{"formula": "luzonite AlGa3As4", "sg": "P-43m, no. 215", "case": "Si_{Al}, alloy with an ordered atomic arrangement", "xc": "DD-RSH-CAM + a hydrogenic model with r2SCAN's band mass", "remark": "this method missed its lab check", "(0/+1) level relative to the valence band maximum [eV]": 1.89, "(0/+1) level's depth below the conduction band minimum [eV]": 0.00}
{"formula": "low-density amorphous InGaZnO4 (4.75 g/cm³)", "case": "O atom (bonded to 2 In, 1 Ga and 1 Zn; 3.80 Å from the defect) at an O vacancy with one H 4.3 Å away (charge +1; as H on metal; the missing O was bonded to 2 In and 1 Ga; the metals nearest to the vacant site are Ga at 1.9 Å, In at 2.4 Å, In at 2.9 Å, Zn at 3.3 Å and Zn at 4.0 Å)", "xc": "r²SCAN", "remark": "such values missed their lab check; a learned potential made the glass", "oxygen-17 quadrupolar coupling C_Q [MHz]": -2.96, "asymmetry parameter of the nuclear quadrupole interaction": 0.87}
{"formula": "wurtzite AlN", "sg": "P63mc", "case": "Ga on Al's site next to Zn on Al's site, charge +1, spin 1, about Cs symmetry, nucleus: Al with 4 N at 1.87 to 1.90 Å, 3.75 Å from the atom with the most spin, mean of 2 alike", "xc": "PBEsol on HSE06 geometries", "remark": "the isotropic part lacks core polarization", "a_iso(²⁷Al) [MHz]": -8.58, "²⁷Al dipolar hyperfine coupling b (A∥ = a_iso + 2b) [MHz]": 0.44}
{"formula": "gas-phase reaction Ir(Me-amd)(CO)2 + Si2H6 → Ir(Me-amd)(SiH3)2(CO)2", "case": "Me-amd: N,N'-dimethylacetamidinate", "xc": "ωB97X-D3(BJ)", "Si···Si separation in the product (cleaved bond) [Å]": 3.14, "Mayer BO of the ruptured Si-Si bond at the product geometry": 0.13, "equilibrium Ir-Si distance of the shorter new bond in the product [Å]": 2.37, "iridium–silicon Mayer bond order, shorter new bond in the product": 0.87, "bond length of the longer of the newly formed Ir-Si bonds in the product [Å]": 2.39, "Mayer bond order, Ir–Si (longer new bond, product)": 0.79}
{"formula": "α-cristobalite SiO2(101) surface with 4.9 single silanol groups per nm²", "case": "gain peak (mostly the Si-O stretch of OH bonded to Si) in the infrared difference spectrum (after less before, reacting groups only, field normal to the surface, 20 cm-1 line width) of the step Mg-O-H* + Hf(NMe2)4 → Mg-O-Hf(NMe2)3* + HNMe2 (earlier: MgCp2 binds at O-H and loses Cp as CpH, then H2O replaces the grafted group's Cp with OH, releasing CpH), slab model with a cell area of 1.6 nm²", "xc": "r2SCAN+rVV10", "remark": "not checked against measurements; other bonds also changed, which the equation doesn't show; the product may have lower forms", "IR intensity gained per cell (single-line equivalent at equal height) [km/mol]": 53}
{"formula": "o-Hf0.5Zr0.5O2 (Pca2₁, polar) with 3.12% of O sites vacant and uncompensated", "case": "(001) epitaxial film, biaxial strain of -2%, alloy modelled by one Hf16Zr16O62 SQS, spatially uniform switching via a tetragonal structure", "xc": "r2SCAN+rVV10", "remark": "this method missed its lab check; real films switch at far lower fields", "ideal coercive field from the steepest point of the switching energy profile, forward [MV/cm]": 16.0, "intrinsic Ec from the steepest slope of the path (backward) [MV/cm]": 15.1}
{"formula": "Pt(111) (clean surface)", "case": "ordered monolayer of the amine C10H6F17N (R-NH2 → RNH2*, R = 1H,1H,2H,2H-perfluorodecyl), molecules packed at 3 per nm², 1 to a cell", "xc": "rev-vdW-DF2", "remark": "not checked against measurements", "ΔE_rxn per molecule (vs uncoated surface + gas, negative if favourable) [eV]": -1.85, "energy change per unit area on reaction of the gas with the uncoated surface (negative if energy is released) [eV/nm²]": -5.5, "Φ_bare [eV]": 5.98}
{"formula": "wet-etch step in which aqueous HF2⁻ breaks the Si-H bond of the silicon model cluster Si(SiH3)3-H", "case": "associative path, 1 extra explicit water, 1 M etchant", "xc": "B3LYP-D4/C-PCM", "remark": "this method missed its lab check; rough, as its top isn't a saddle; with so few waters the barrier may be far off", "free energy rise between the two structures that determine the ωB97M-V barrier (25 °C) [kJ mol⁻¹]": 100.4}
{"formula": "clean m-ZrO2(-111)", "case": "O atom (in C12H10Co2O6; bonded to C, and to Zr of the surface; O-C 1.24 Å, O-surface Zr 2.22 Å) of reacted dicobalt hexacarbonyl tert-butylacetylene (rearranged), coverage 0.75 × 10¹⁴ cm⁻²", "xc": "r2SCAN+rVV10", "remark": "other products may be lower", "perpendicular height above the outermost heavy atom of the adsorbate-free substrate [Å]": 1.1}
{"formula": "cubic BAs", "sg": "F-43m", "case": "Y on B's site, charge +2, Y relaxed off the site", "xc": "HSE06 (partly with r2SCAN force constants) + T-matrix", "remark": "not checked against measurements; rough, as its electronic state depends on the k-points; the force constants are rough", "lowest resonant phonon-scattering frequency, sharp or broad, from the scattering phase shifts [THz]": 1.9}
{"formula": "amorphous GaZnO_x (Ga/Zn = 2/1)", "case": "O atom (bonded to 2 Ga and 1 Zn; 2.33 Å from the defect) at an O vacancy (charge +2; the missing O was bonded to 3 Ga; nearest metals Ga at 1.7 Å, Ga at 1.9 Å, Ga at 2.5 Å, Ga at 3.3 Å and Zn at 3.3 Å)", "xc": "r²SCAN", "remark": "not checked against measurements; a learned potential made the glass; includes a lasting rearrangement of the glass; without the cell's charged background, about 0.2 eV higher per unit of positive charge; with the core hole its sign may differ", "O 1s BE shift (initial state only) vs. mean O BE of the defect-free film [eV]": -0.16, "ΔEB(O 1s, initial state) with respect to the same site in the defect-free cell [eV]": 0.14}
{"formula": "platinum silicide PtSi", "sg": "Pnma, no. 62", "case": "isolated [100] wire in vacuum, 1.17 nm in diameter,, 40 atoms/cell, cell formula Pt20Si20, 300 K, I ∥ wire axis", "xc": "r²SCAN", "remark": "not checked against measurements; partly reconstructed from the ideal cut", "ballistic Landauer conductance [G₀]": 4.80, "ballistic conductance per unit area [×10¹⁵ S/m²]": 0.346, "ballistic conductance per unit area relative to bulk": 0.758, "CRTA conductivity divided by the bulk value at identical τ": 0.319}
{"formula": "4H-SiC", "sg": "P6_3mc, no. 186", "case": "vanadium-on-silicon substitution, 4H polytype, charge 0, spin 1/2, on the quasi-cubic site of Si, about Cs symmetry, nucleus: Si with 4 C at 1.87 to 1.89 Å, 3.09 Å from the atom with the most spin, mean of 2 alike, the lower in isotropic coupling's size of 2 such", "xc": "r2SCAN on HSE06 geometries", "remark": "the isotropic part lacks core polarization", "isotropic HFCC of ²⁹Si [MHz]": -1.67, "²⁹Si anisotropic hyperfine parameter b (with A∥ = a + 2b) [MHz]": -0.40}
{"formula": "OH-covered β-Ga2O3(010) (terminal hydroxyl density 5.8 nm⁻², bridging hydroxyl density 5.8 nm⁻²)", "case": "O atom (bonded to H and C, and to Ga of the surface; donating 2 H bonds to O) of intact adsorbed MeOH, coverage 0.73 × 10¹⁴ cm⁻²", "xc": "HSE06 ΔSCF on r2SCAN+rVV10 geometries", "remark": "its lab check passed, but had no case like this", "O 1s core ionization energy (relative to the vacuum level of the surface with no adsorbate, calibrated using one experimental peak) [eV]": 538.72, "binding energy offset of the oxygen 1s photoemission peak from the substrate's own peak [eV]": 2.97}
{"formula": "gas-phase protolysis Ni(CH2CHCH2)2 + CH3C(O)OH → Ni(CH2CHCH2)(CH3C(O)O) + CH3CHCH2", "xc": "PW6B95-D3(BJ)//ωB97X-D3(BJ)", "remark": "the same calculation in ωB97M-V missed its lab check on activation energies", "enthalpy of the singlet transition state relative to the separated reactants at 298 K [kJ mol⁻¹]": 43.7}
{"formula": "decomposition SiI2N(CH3)2* → N(CH3)2* + SiI2* on Si/Ti-terminated C54-structured TiSi2(131) (axes a < b < c)", "xc": "harmonic transition-state theory on RPBE//rev-vdW-DF2", "remark": "an adsorbate has partly split; further bonds break past the saddle", "log10(kf/s⁻¹) at 200 °C": 8.6, "log10(kf/s⁻¹) at 300 °C": 9.6, "log10(kf/s⁻¹) at 400 °C": 10.2}
{"formula": "Sr/Hf co-doped rocksalt AlN with 8.33% Sr and 8.33% Hf on the cation sites", "case": "zero stress, one Al40Sr4Hf4N48 special quasirandom structure (SQS)", "xc": "r2SCAN+rVV10", "volume per cation [Å3]": 18.97}
{"formula": "hexagonal La2O3", "sg": "P-3m1", "case": "F on O's site next to N on O's site, charge -2, at a 6-fold site of O and a 4-fold site of O, C1 symmetry", "xc": "r²SCAN", "⟨d(N–La)⟩ (defect N, 2 neighbors, 70-site cell, 1 k-point) [Å]": 2.290, "⟨d(F–La)⟩ (defect F, 3 neighbors, 70-site cell, 1 k-point) [Å]": 2.741, "total magnetic moment (spin contribution) [μ_B]": 0}
{"formula": "amorphous InGaO_x (In/Ga = 1/5)", "case": "O atom (bonded to 1 In and 2 Ga at 1.84 to 2.07 Å), pristine, quenched model 4", "xc": "LAK on r2SCAN geometries", "remark": "such values missed their lab check; a learned potential made the glass", "oxygen-17 quadrupolar coupling C_Q [MHz]": 4.39}
{"formula": "amorphous InZnO_x (In/Zn = 1/2)", "case": "Zn atom (bonded to 4 O; 2.24 Å from the defect) at interstitial H (charge -1; as a hydroxyl; nearest metals Zn at 2.2 Å, Zn at 2.2 Å, Zn at 2.6 Å, In at 2.7 Å and In at 2.9 Å)", "xc": "r²SCAN", "remark": "not checked against measurements; a learned potential made the glass; it may ionize in a larger cell; metals trap two of the electrons, and in HSE06 such forms are almost never as stable as charge +1; without the cell's charged background, about 0.2 eV higher per unit of positive charge; with the core hole its sign may differ", "Zn 1s BE shift (initial state only) vs. mean Zn BE of the defect-free film [eV]": 0.36, "ΔEB(Zn 1s, initial state) with respect to the same site in the defect-free cell [eV]": 0.35}
{"formula": "amorphous-phase HfOF2", "case": "reaction Hf* + 4 F* + 2 Sn(acac)2(g) → Hf vacancy + HfF2(acac)2(g) + 2 SnF(acac)(g) at a top Hf atom (originally bonded to 6 F), in-plane supercell area: 1.39 nm2", "xc": "ωB97M-V//r2SCAN+rVV10", "remark": "r2SCAN+rVV10 missed its lab check on which materials etch; one site of one small amorphous model", "energy change of the overall reaction per etched atom [eV]": 2.01}
{"formula": "antipolar orthorhombic (Pbca) HfO2 doped with 12.5 cat.% Y, charge-compensated by oxygen vacancies on 3.12% of the O sites", "case": "Hf28Y4O62 SQS supercell, one configuration, matched to the polar phase's (111) plane at +2% biaxial strain, own lowest-energy orientation", "xc": "r²SCAN", "remark": "not checked against measurements", "energy relative to the polar orthorhombic Pca2_1 film [meV per formula unit]": -11.7}
{"formula": "amorphous 3:2:1 indium-gallium-zinc oxide", "case": "O atom (bonded to 2 In and 1 Ga; 2.92 Å from the defect) at interstitial H (charge -1; as a hydroxyl; nearest metals Ga at 2.4 Å, Ga at 2.5 Å, In at 2.6 Å, In at 2.9 Å and Ga at 3.3 Å)", "xc": "HSE06 on r2SCAN geometries", "remark": "such values missed their lab check; a learned potential made the glass; metals trap two of the electrons, and in HSE06 such forms are almost never as stable as charge +1", "oxygen-17 quadrupolar coupling C_Q [MHz]": 5.95}
{"formula": "low-density a-SiO2 with one extra Co atom", "case": "q = -1, EF = Eg/2 above the VBM, average of the lowest-energy sites of all cells", "xc": "DD-PBE0 on r2SCAN geometries", "remark": "not checked against measurements; the glass is a bond-switching model", "formation energy with μ_Co set to the energy of an isolated Co atom [eV]": 3.18}